DFT results

Compound & Symmetry & System & Functional & Remark & Result \\
\hline
Cd3MgTe4 & I-42m & -0.75% biaxial strain in the (110) plane & PBEsol & - & orientationally averaged effective hole mass (harmonic average) 0.223 m₀; E(ε) − E(0) 0.867 meV/atom; mean in-plane stress (negative in compression) -0.468 GPa \\
Fe6GaTl & P4/mmm & +1.5% biaxial strain in the (001) plane, other dimensions held & PBEsol & - & net magnetic moment μ 1.8 μ_B/atom \\
ErP & Fm-3m & +2.4% biaxial strain in the (110) plane & PBEsol & not the ground state & net magnetic moment μ 1.4 μ_B/atom \\
In2GeS4 & I-4m2 & - & r2SCAN & - & ρ 4.723 g/cm^3; average nearest-neighbor distance ⟨d_NN⟩ 2.549 angstrom; lattice constant a 5.412 angstrom; unit cell dimension c 10.34 angstrom; mean first-shell distance ⟨R⟩ for the S site 2.659 angstrom \\
CrKLiO4 & I-4 & -1% biaxial strain in the (001) plane & vdW-DF-C09 & - & calculated E_g 3.2 eV \\
C3H5AuClN & P21/m & - & HSE06+D3 & - & calculated lowest direct band-gap energy E_dir 5.042 eV \\
AsFeIrLaP & C222 & - & HISS & - & average volume per atom 17 Å^3/atom \\
Ga3SSe2 & P3m1 & at 4 GPa & r2SCAN+D3(BJ) & - & average volume per atom 21 Å^3/atom \\
beta-O & R-3m & -1% biaxial strain in the (0001) plane & HSE06+D3 & - & m_e* 2.58 m₀ \\
AuNaSe & P63/mmc & - & LDA & - & second-order elastic constant C44 8.86 GPa; Hill-averaged Poisson ratio 0.377; longitudinal acoustic velocity (polycrystalline average) 2.884 km s⁻¹; shear sound speed (polycrystalline) 1.281 km s⁻¹; elastic-constant Debye temperature T_D 154.7 K \\
InLaN8Sc6 & C2/m & - & PBEsol & - & average volume per atom 12 Å^3/atom \\
Lu3O3Sb & C2/m & on the lattice of Gd3SbO3 & HSE06 & - & calculated E_g 0.7 eV \\
PbSnTe2 & Pmmm & - & PBE0 & doubtful: it includes the strain energy of another functional's geometry & total-energy difference E − E(ordered Pmm2) 2.100 meV/atom \\
cotunnite-type CaF2 & - & - & PBEsol & - & m_e* 0.54 m₀ \\
Co2Cu2NiAg & Amm2 & - & r2SCAN & - & net magnetic moment μ 0.7 μ_B/atom \\
NbVF6 & Fm-3m & - & PBEsol & not the ground state & net magnetic moment μ 0.2 μ_B/atom \\
Ge3O8Sr2 & C2/m & - & PBEsol & doubtful & orientationally averaged effective hole mass (harmonic average) 2.763 m₀ \\
InGaPAs & Pmn21 & - & MACE-MPA-0 (machine-learned potential) & - & lowest optical-branch frequency at the BZ center (negative for an imaginary mode) 63.43 cm^-1 \\
AsBiO5Zn & P-1 & - & HSE06 & - & calculated E_g 4.7 eV \\
AsBiCs4O5 & Cm & on the lattice of Cs4BiSbO5 & HSE06 & - & calculated lowest direct band-gap energy E_dir 3.581 eV; median optical transition energy E_med 9.171 eV \\
TaHf2Cr4Mo & Pmmm & on the lattice of TaNb2Cr4Mo & PBEsol & - & near-Fermi-level density of states (DOS, window half-width ≈ 0.2 eV) 1.101 states/eV per atom; G_Hill 55.21 GPa; Hill-averaged Young's modulus 153.4 GPa; Hill-averaged Poisson ratio 0.389; longitudinal acoustic velocity (polycrystalline average) 4.958 km s⁻¹; shear sound speed (polycrystalline) 2.113 km s⁻¹ \\
B4Mn & Pnnm & +3% biaxial strain in the (100) plane, other dimensions held & MS0 & - & net magnetic moment μ 0.1 μ_B/atom \\
CaO5RhSr2 & Immm & - & r2SCAN & - & ρ 5.153 g/cm^3; average nearest-neighbor distance ⟨d_NN⟩ 2.175 angstrom; lattice constant a 3.716 angstrom; b lattice parameter 5.845 angstrom; unit cell dimension c 11.82 angstrom; average of the 10 shortest interatomic distances from the Ca site 2.800 angstrom \\
Al5Co4Ta & P4/mmm & - & HISS & - & second-order elastic constant C33 354.4 GPa; second-order elastic constant C44 170.4 GPa; Hill-averaged Poisson ratio 0.199; longitudinal acoustic velocity (polycrystalline average) 7.305 km s⁻¹; shear sound speed (polycrystalline) 4.476 km s⁻¹; elastic-constant Debye temperature T_D 642.9 K \\
HfPd2In & P4/mmm & - & PBEsol & - & bulk elastic modulus 156 GPa \\
C5CrMo2W2 & Pm & Amm2 order with 0% unlike pairs & r2SCAN & - & lattice constant a 2.883 angstrom; b lattice parameter 2.800 angstrom; unit cell dimension c 12.50 angstrom; ρ 11.13 g/cm^3; average nearest-neighbor distance ⟨d_NN⟩ 2.158 angstrom \\
Bi2MgSn & P4/mmm & - & MN15-L & doubtful & near-Fermi-level density of states (DOS, window half-width ≈ 0.2 eV) 0.519 states/eV per atom; average band velocity magnitude at E_F 7.593 10⁵ m/s \\
Bi2La2Pt & P63/mmc & - & BLYP & doubtful: it includes the strain energy of another functional's geometry & heat of formation -0.9 eV/atom \\
Ge4HfTa4TiZr2 & P4mm & +2% uniaxial strain along [100] & r2SCAN & - & near-Fermi-level density of states (DOS, window half-width ≈ 0.4 eV) 0.492 states/eV per atom; E(ε) − E(0) 1.450 meV/atom; uniaxial stress (tension positive) 1.498 GPa \\
Cs2H2SSe & P-1 & P-1 order with 0% unlike pairs & PBEsol & doubtful: the cells may differ in a second way, such as a distortion that only some of them made, so their differences needn't come from the stated change & calculated E_g 2.8 eV \\
MoO3-II & P21/m & +4.5% shear strain between [100] and [010] & rev-vdW-DF2 & - & median optical transition energy E_med 5.176 eV; E(ε) − E(0) 5.274 meV/atom; shear stress τ 2.932 GPa \\
AlMoIrRh & Pmmm & - & HSE06 & - & calculated E_g 0.0 eV \\